RPBE//rev-vdW-DF2 gives the reaction Rh(acac)(cod)* → Rh(cod)* + acac* on Rh(211) (acac: acetylacetonate, cod: 1,5-cyclooctadiene) (remark: the barrier may be too low, as DFT didn't follow the whole path) an activation barrier from the adsorbed reactant of 0.25 eV and an energy of the transition state relative to the gas-phase reactant of 0.09 eV.
r2SCAN+rVV10 predicts that the band of the Hf-Cl stretch of Cl bonded to Hf (one mode per cell) at the reacting site after the step Zr-O-H* + HfCl4 → Zr-O-HfCl3* + HCl (earlier: ZrCl4 binds at O-H and loses Cl as HCl, then H2O replaces the grafted group's Cl with OH, releasing HCl (three times)) on α-cristobalite SiO2(101) with 4.9 single silanols per nm² (1.6 nm² cell) (remark: not checked against measurements; the product may have lower forms; less sure, as it couples to atoms that were held) has an infrared intensity (per cell, field normal to the surface) of 0.0 km/mol.
r2SCAN meta-GGA predicts that Co segregated at the Σ7 (321)[-111] symmetric tilt grain boundary in fcc Ir (Ir substitutional site, 3.5 Å off the boundary plane, 1 solute/0.83 nm²) (remark: this method missed its lab check) has a segregation energy from a substitutional site in bulk Ir (negative if bound) of -0.06 eV.
PBEsol with a finer k-mesh on r2SCAN+rVV10 geometries predicts that a shorted capacitor of tetragonal (P4mm) PbZr0.5Ti0.5O3 (001) between Ni(001) electrodes (16 cation planes thick, ending in (Zr,Ti)O2 below and PbO above, ordered alloy, fcc Ni strained to fit the film, single domain) (remark: not checked against measurements; an interface reacted) has an energy difference between the polarities (polarized up minus down) of -0.41 J/m².
GGA-PBEsol predicts that cation–anion codoped Pca2₁ Hf0.5Zr0.5O2 (Ga on 3.12% of cation sites, F on 1.56% of anion sites) (0 GPa, Zr16Hf15GaO63F quasirandom supercell, single configuration) (remark: not checked against measurements) has a Hill bulk modulus of 206 GPa and a Hill shear modulus of 103 GPa.
r2SCAN-D4/SMD//B3LYP-D4 gives the aqueous cleavage of the Si-O bond of Si(C(CH3)3)(OH)2-OSiH3 (a cluster model of a low-k film or a silane's monolayer) by water (associative pathway in pure water, 3 extra explicit H2O) (remark: this method missed its lab check; in ωB97M-V/SMD it lies below a neighboring minimum, so is no barrier from that side) a Gibbs energy of the first transition state relative to the separated reactants (Si-O forms and 2 H transfers, 25 °C) of 97.1 kJ/mol and a Gibbs energy of the second transition state relative to the separated reactants (Si-O breaks and H transfer, 25 °C) of 103.2 kJ/mol.
r2SCAN ΔSCF on r2SCAN+rVV10 geometries predicts that a Cl atom (in ClMo; bonded to Mo, and to 3 Ta of the surface) of reacted MoO2Cl2 (split into ClMo (on Ta), 2 × O (on Ta) and Cl (on Ta)) on bare θ-TaN(0001), ending in Ta (coverage 1.12 per nm²) (remark: not checked against measurements; the surface is metastable, as it has a lower form; other products may be lower) has a core-level Cl 2p3/2 binding-energy shift (relative to Cl bonded to Mo in gaseous MoO2Cl2, after adding the adsorbate-free surface's work function) of -0.83 eV, an initial-state part of the Cl 2p3/2 shift (relative to Cl bonded to Mo in gaseous MoO2Cl2, after adding the adsorbate-free surface's work function) of 1.90 eV and a final-state (screening) part of the Cl 2p3/2 shift (relative to Cl bonded to Mo in gaseous MoO2Cl2, after adding the adsorbate-free surface's work function) of -2.73 eV.
r2SCAN molecular dynamics gives the recoil ejection of Cu from the surface of clean Cu(111) + 6.1 H/nm² (kick along the outward normal to the Cu atom, which has 9 Cu-Cu and 2 Cu-H bonds to the surface and lies 0.94 Å below the highest atom, 0.66 nm² cell at 0 K, one trajectory after a recoil of 5.279 eV, the departing fragment being the kicked atoms with any ligands that hung on them, less any that have broken away) a force pulling the departing fragment back (at 13.99 fs) of 0.60 eV/Å, a force pulling the departing fragment back (at 27.19 fs) of 1.17 eV/Å, a force pulling the departing fragment back (at 40.39 fs) of 1.75 eV/Å, a force pulling the departing fragment back (at 55.79 fs) of 1.89 eV/Å, a force pulling the departing fragment back (at 73.39 fs) of 2.15 eV/Å and a force pulling the departing fragment back (at 99.79 fs) of 1.93 eV/Å.
PBE0-D3(BJ)//ωB97X-D3(BJ) gives the metathesis reaction TiH2I2 + SiH4 → TiH3I + SiH3I in the gas phase (remark: not checked against measurements) a reaction enthalpy at 298 K of 121.0 kJ/mol.
HSE06 hybrid DFT predicts that La on Hf's site next to Ta on Hf's site in HfZrO4 [Pc] (polar orthorhombic phase, Hf and Zr in alternate (001) planes, charge -1, spin 1/2, about C1 symmetry, nucleus: Zr with 7 O at 2.04 to 2.26 Å, 3.45 Å from the atom with the most spin) has a net spin on the atom (in its Voronoi cell) of 0.010 electrons, a net s spin on the atom (in its PAW sphere) of 0.002 electrons and a net d spin on the atom (in its PAW sphere) of 0.008 electrons.
harmonic transition-state theory on optB88-vdW//rev-vdW-DF2 predicts that the reaction MoH2(EtCp)2* → MoH2(cyclo[C(CH2CH2)CHCHCHCH])(EtCp)* + H* on Mo(110) precovered with 9.1 H per nm² (surface cell area 1.75 nm²) (remark: the same calculation in rev-vdW-DF2 missed its lab check on clean surfaces' barriers; may be too fast, as any rise to the separated fragments isn't counted) has a log10 of the reaction probability per collision from the gas (300 °C, if the layer doesn't block it) of 0.0.
rev-vdW-DF2 gives an ordered monolayer of the amine C18H39N (R-NH2 → RNH2*, R = octadecyl) on bare Ti(0001) (5.39 molecules per nm², 2 per cell) (remark: this kind of calculation missed its lab check; r2SCAN+rVV10's magnetism here may be an artefact; such changes were mostly too negative; without spin, though the layer may be magnetic; its size may be too small, as electrons may leak into the layer) a change in work function on coating of -2.87 eV.